When the bond-breaking step that turns adsorbed CNH into adsorbed CN plus hydrogen adatom on Al/Co-terminated CoAl(110) is calculated with rev-vdW-DF2, the nitrogen-hydrogen distance in the activated complex (bond being broken) is 1.44 Å, the ν_imag of the transition state (magnitude, slab frozen) is 1058 cm⁻¹, the net QTAIM charge on the adsorbate in the transition state is -0.83 e and the ZPE correction to the forward barrier is -0.16 eV. We ran RPBE + defect scattering theory on carbon displaced off-center from the aluminum lattice site in Os-Al compound OsAl in Pm-3m, no. 221 (remark: not checked against measurements; may not be converged with the cell's size; spin-orbit coupling would change it) and found that its residual resistivity per atomic percent in the dilute limit is 4.94 μΩ cm per at.%. We ran LDA on r2SCAN+rVV10 geometries on a Pca2_1 HfO2 (111) slab in vacuum (3 cation layers) (polar axis: c, in-plane lattice: relaxed, reference area: as cut, adsorbates: none) (remark: not checked against measurements; includes the effect of the field from its faces' net charge) and found that its surface excess energy per unit area relative to the parent crystal, averaged over both sides is 1.469 J/m2 and its total energy relative to the bulk m-phase (P21/c) is 734.8 meV per cation. We ran HSE06 on r2SCAN+rVV10 geometries on t-phase (P42/nmc) HfO2 with Si dopants on 12.5% of cation sites filling adjacent cation planes in turn, planes normal to c in the polar phase (Hf28Si4O64 supercell, zero stress) (remark: the same calculation in r2SCAN+rVV10 missed its lab check; the tetragonal cell is distorted, and is tetragonal only on average) and found that its energy relative to the antipolar Pbca phase is -140.1 meV per formula unit. When the gas-phase reaction AlH(CH3)F → AlH(CH3) + F is calculated with RPBE//PBE0-D3(BJ) (remark: not checked against measurements), the ΔHr(T = 298 K) is 634.0 kJ mol⁻¹. We ran DFT (PBEsol) on polar orthorhombic (Pca21) ZrO2 with Sr on 3.12% of the cation sites and compensating vacancies on 1.56% of the O sites ((111) film at -2% biaxial strain, one quasi-random Zr31SrO63 cell, uniform polarization reversal with the polar and spacer layers swapping roles) (remark: not checked against measurements) and found that its energy barrier for polarization reversal is 37.0 meV per formula unit, its ΔE between final and initial polarization states, E_final − E_initial, with dopants kept on their original sites is 31.1 meV per formula unit and its spontaneous polarization Ps (half the switched charge along c) is 50.9 μC cm⁻². We ran PBEsol on r2SCAN geometries on the (0001) double Shockley stacking fault (6,2) in SiC (silicon carbide) in P6_3mc, no. 186 (4H polytype, Zhdanov notation read towards the Si face, 3% tensile strain normal to the plane, work against the constant normal stress included) and found that its electron potential energy discontinuity at the fault, positive if higher on the cation-face side is -0.181 eV. We ran ωB97M-V//ωB97X-D3(BJ) on the dissociative attachment of a free electron to PFBr2 (gas phase, products PBr2⁻ and F) (remark: not checked against measurements) and found that its thermochemical reaction threshold ΔE(0 K) is 3.10 eV. We ran DFT (PBEsol) on the band of the bend of SiH bonded to three Si (4 modes per cell) at the reacting site before the step BH3(g) + H* → BH2* + H2(g) (at a surface Si atom) on H/Si(001)-(2×1) (2.4 nm² per periodic cell) and found that its intensity-weighted average harmonic wavenumber is 590 cm⁻¹. When gaseous TaI5 in the saturated vapor over solid Ta2I10 (P-1 molecular crystal, 1 f.u. per primitive unit cell, hypothetical packing using the Nb analogue as template) is calculated with PBE0-D4//rev-vdW-DF2 (remark: the same calculation in rev-vdW-DF2 missed its lab check on differences between like compounds; melting and decomposition are ignored; the crystal's vibrations may need more k-points), the vapor mole fraction yi at P_sat = 1 Torr is 1. When SH adsorbate on the clean (111) surface of copper (1.14 intact molecules per nm²) is calculated with r2SCAN+rVV10, the Q_Bader(adsorbate), net is -0.37 e, the Φ(with adsorbate) − Φ(without adsorbate) is -0.10 eV and the magnitude of the net Hirshfeld spin moment on the adsorbate is 0.00 μB. We ran RPBE//rev-vdW-DF2 on bond cleavage in CH3NCH* yielding CH3N* and CH* on a hexagonal MoSi2(10-11) surface terminated by Si atoms (remark: the barrier may be too low, as DFT didn't follow the whole path) and found that its activation energy (Ea) relative to the adsorbed reactant state is 1.19 eV. We ran harmonic transition-state theory on rev-vdW-DF2 on the reaction CH2NH* → CHNH* + H* on Si-terminated C54-TiSi2(111) (remark: this method missed its lab check on barriers) and found that its log10(kf/s⁻¹) at 200 °C is 5.9, its log10(kf/s⁻¹) at 300 °C is 7.1, its log10(kf/s⁻¹) at 400 °C is 8.0, its log10 of the reverse rate constant in s⁻¹ at 300 °C, per site at unit coverages is 7.3 and its log10 of the reactive sticking probability at 300 °C is 0.0. When a suspended 0.62 nm diameter [001]-oriented nanowire of PtSi (platinum silicide) in Pnma, no. 62 (12 atoms/cell, cell formula Pt6Si6) is calculated with PBEsol on rescaled r2SCAN geometries (remark: this method missed its lab check on elements' work functions; partly reconstructed from the ideal cut; counted from a Fermi level inside its gap), the work function Φ is 4.79 eV. We ran ωB97M-V//ωB97X-D3(BJ) on gaseous AlCl2(SMe) (name: dichloro(methanethiolato)aluminium) and found that its energy of the optimised cation relative to the vertically ionised molecule is -0.40 eV. When a C atom (in C2H6AlO3; bonded to 3 H and Al) of the adsorbed product of the step O-AlMe2* + O3 → O-AlMe(CH2-OOOH)* (earlier: AlMe3 monomer binds at O-H and loses Me as CH4) on SiO2(101) (α-cristobalite, single SiOH: 4.9 nm⁻²) (θ = 0.61 nm⁻²) is calculated with r2SCAN+rVV10 (remark: the product may have lower forms), the d(C–H) is 1.10 Å, the d(C–Al) is 1.96 Å and the height above the topmost non-hydrogen atom of the adsorbate-free surface is 1.6 Å.